Calculated properties

r2SCAN predicts that a Co dopant on a Cu site (next to 8 Al and 2 Ru) in RuIrCu2Al8 [P422, #89] (1-in-8 replacement) has an a of 5.942 Å, a lattice parameter c of 5.137 Å, an average distance from the dopant site to its 10 nearest neighbors of 2.492 Å and an atomic volume change ΔΩ/Ω_0 of 0.044 %.
HSE06 predicts that Ag3InTiSe4 [P-43m] has an a of 6.394 Å, a crystal density of 5.095 g/cm^3, an average distance from each atom to its closest neighbor of 2.582 Å and a mean bond length at the Ag site for 4-fold coordination of 2.673 Å.
In the lab, Ta3B2 (P4/mbm) shows a = 6.184 Å (U3Si2 type). r2SCAN predicts that Ta3B2 [P4/mbm, #127] has an a of 6.182 Å and a lattice parameter c of 3.288 Å.
r2SCAN predicts that Ga4AsSb3 [P-4m2, #115] has an a of 4.262 Å and a lattice parameter c of 12.01 Å.
r2SCAN predicts that Y8As4PSe3 [R-3m] has an a of 8.179 Å and a lattice parameter c of 20.02 Å.
PBEsol predicts that bismuth oxysulphide (Bi2O2S) [C2/c, #15] has an a of 9.885 Å, a b lattice parameter of 6.565 Å and a lattice parameter c of 6.807 Å.
HSE06 gives V substituting for Ti in K2HTiF7 [P21/m] (1 in 4) an a of 6.127 Å, a b lattice parameter of 5.992 Å, a lattice parameter c of 9.302 Å, an average distance from the dopant site to its 6 nearest neighbors of 1.842 Å and an atomic volume change ΔΩ/Ω_0 of -0.390 %.
r2SCAN predicts that a Pt dopant on a Rh site in HfRh4Zn2Al [P4/mmm, #123] (1-in-16 replacement) has an a of 4.291 Å, a lattice parameter c of 6.169 Å, an average distance from the dopant site to its 14 nearest neighbors of 2.832 Å and an atomic volume change ΔΩ/Ω_0 of 0.377 %.
r2SCAN predicts that a Mo dopant on a Mn site in CrMnPd6 [P4/mmm, #123] (1-in-4 replacement) has an a of 3.895 Å, a lattice parameter c of 7.804 Å, an average distance from the dopant site to its 12 nearest neighbors of 2.728 Å and an atomic volume change ΔΩ/Ω_0 of 0.039 %.
PBEsol predicts that Sn substituting for Al in TiCo2Al2 [I4/mmm] (1 in 10) has an a of 2.773 Å, a lattice parameter c of 17.22 Å, an average distance from the dopant site to its 13 nearest neighbors of 2.778 Å and an atomic volume change ΔΩ/Ω_0 of 1.969 %.
r2SCAN gives a Ca dopant on a Ti site in beta-aluminium titanate [Cmcm, #63] (1-in-6 replacement) an a of 3.634 Å, a b lattice parameter of 9.457 Å, a lattice parameter c of 9.752 Å, an average distance from the dopant site to its 6 nearest neighbors of 2.275 Å and an atomic volume change ΔΩ/Ω_0 of 3.160 %.
PBEsol predicts that Ir4NiCuGa2 [P4/mmm, #123] has an a of 4.201 Å and a lattice parameter c of 5.944 Å.
r2SCAN gives Ti2Ta2Ge3Si5 [C2, #5] an a of 8.690 Å, a b lattice parameter of 8.434 Å and a lattice parameter c of 4.855 Å.
PBEsol predicts that tristrontium diarsenide (Sr3As2) [P-3m1, #164] has an a of 5.213 Å and a lattice parameter c of 6.740 Å.
HSE06 predicts that Cs2PbO2 [P-1, #2] has an a of 7.881 Å, a b lattice parameter of 8.220 Å, a lattice parameter c of 11.01 Å, a crystal density of 5.671 g/cm^3, an average distance from each atom to its closest neighbor of 2.459 Å and a shortest nearest-neighbor distance of 2.111 Å.
PBEsol gives Rh substituting for Co (site 2 of 3) in Co3Pd5Ni2 [P3m1] (11.1% Rh) an a of 2.652 Å, a lattice parameter c of 21.11 Å, an average distance from the dopant site to its 12 nearest neighbors of 2.622 Å and an atomic volume change ΔΩ/Ω_0 of 0.855 %.